Calculated properties

[r²SCAN] GaAg3Sr [I4mm, tetragonal]: ε_2 at 0.5 eV excluding the intraband (Drude) term = 72, ε_2 at 0.75 eV excluding the intraband (Drude) term = 48, ε_2 at 1 eV excluding the intraband (Drude) term = 32, ε_2 at 1.25 eV excluding the intraband (Drude) term = 21, ε_2 at 1.5 eV excluding the intraband (Drude) term = 20, ε_2 at 2 eV excluding the intraband (Drude) term = 11
[r²SCAN] Sn4NbTi [I4/mcm, tetragonal]: ε_2 at 0.5 eV excluding the intraband (Drude) term = 47, ε_2 at 0.75 eV excluding the intraband (Drude) term = 50, ε_2 at 1 eV excluding the intraband (Drude) term = 42, ε_2 at 1.25 eV excluding the intraband (Drude) term = 31, ε_2 at 1.5 eV excluding the intraband (Drude) term = 25, ε_2 at 2 eV excluding the intraband (Drude) term = 17
[r²SCAN] Sn3Zn6Y2 [P-62m, hexagonal]: ε_2 at 3 eV excluding the intraband (Drude) term = 19, ε_2 at 5 eV excluding the intraband (Drude) term = 7.0
[r²SCAN] ZnAg2Zr [F-43m, cubic]: ε_2 at 0.5 eV excluding the intraband (Drude) term = 32, ε_2 at 0.75 eV excluding the intraband (Drude) term = 38, ε_2 at 1 eV excluding the intraband (Drude) term = 32, ε_2 at 1.25 eV excluding the intraband (Drude) term = 25, ε_2 at 1.5 eV excluding the intraband (Drude) term = 20, ε_2 at 2 eV excluding the intraband (Drude) term = 13